DFT results

amorphous gallium zinc oxide with an atomic Ga:Zn ratio of 2:1, O atom (neighbours Ga at 1.86 Å (which has 4 O), Ga at 1.92 Å (5 O), Zn at 1.97 Å (5 O), Zn at 2.16 Å (3 O); 3.04 Å from the defect) at an O vacancy with one H 2.0 Å away (charge -1; as H on metal; the missing O was bonded to 2 Ga and 2 Zn; the metals nearest to the vacant site are Ga at 1.5 Å, Zn at 1.6 Å, Ga at 2.0 Å, Zn at 2.7 Å and Zn at 2.8 Å)
functional: LAK ΔSCF on r2SCAN geometries
remark: not checked against measurements; a learned potential made the glass; metals trap two of the electrons; without the cell's charged background, about 0.2 eV higher per unit of positive charge
O 1s BE shift vs. mean O BE of the defect-free film: -0.22 eV